Computed values

Ga2Ca2Sr (#127), neutral Ca-on-Sr antisite defect (Ca_{Sr}), 30-atom supercell, referenced to the pure elements by PET-MAD-S 1.6 (machine-learned potential) => defect formation enthalpy ΔHf -0.18 eV
SrSiAs2O8 (#12), (100) surface, film thickness 3.9 Å by HSE => calculated band gap 1.10 eV
Zr6Si2O15F (#1), pair in the close arrangement by HSE03 (remark: doubtful: a hybrid seldom loses a moment, so this one has probably kept a false state from its start) => calculated largest gap near EF 4.203 eV, calculated highest occupied to lowest unoccupied eigenvalue gap 0.630 eV, net spin magnetisation per cell 0.000 μB, maximum atom-resolved spin moment 0.469 μB
Sc4GeTe4 (#12), (110) surface, film thickness 15.1 Å by GGA-PBEsol => WF 4.34 eV
SnNiSc (#62) by HSE => average DOS within approximately ±0.4 eV of the Fermi level 0.357 states/eV per atom
In2Y3La, film, in (110) orientation,, thickness ≈ 9 Å, indexed as {10-10} in the underlying hexagonal cell, Ga substituted for the outermost In by r²SCAN => WF 3.41 eV
WTaTi (#156) by HSE => average DOS within approximately ±0.4 eV of the Fermi level 0.762 states/eV per atom
Zn2La2AsSbO2 (#99), Ga-for-Zn substitution (Ga_{Zn}), 25% Ga substitution by r2SCAN-L => calculated highest occupied to lowest unoccupied eigenvalue gap 0.000 eV
Zn3NiZr2 (#194), (10-10) surface, film thickness 8.8 Å by HISS (remark: doubtful: it includes the strain energy of another functional's geometry) => surface energy σ 1.48 J m-2
InHg2SrSb (#12) by GGA-PBEsol => average DOS within approximately ±0.4 eV of the Fermi level 0.297 states/eV per atom
2H-NiBaO3 (#194), Fe-for-Ni substitution (Fe_{Ni}), 1 out of 6 by GGA-PBEsol => energy of substitution -1.50 eV
orthorhombic FeS2, (100) surface, film thickness 11.0 Å by SevenNet-0 (machine-learned potential) => surface energy σ 1.75 J m-2